DFT results

crystal, space group, theory, estimated depth of the Ce³⁺ 5d level below the conduction band edge [eV]
strontium scandate (SrSc2O4), Pnma, "r2SCAN+U, at the ground state's structure", 0.55